DFT results

Task: estimate the LDA result for FeF4 (space group #65) (remark: not the ground state).
Answer: maximum spin magnetic moment on a single atom 3.088 Bohr magnetons

Task: estimate the HSE06 result for NiNb5 (space group #65).
Answer: frequency of the lowest Γ-point optical mode (negative values denote imaginary frequencies) 76.78 cm⁻¹

Q: What does rigid-ion Morse (force field) give for cubic CaSiO3 perovskite (+2% uniaxial strain parallel to [001])?
A: The energy relative to the unstrained structure is 1.630 meV per atom and the uniaxial stress (+ tensile, − compressive) is 2.678 GPa.

Task: estimate the HSE06+D3(BJ) result for HfAl2N2 (space group #166) (remark: without LO-TO splitting).
Answer: ω_max(Γ) 553 cm⁻¹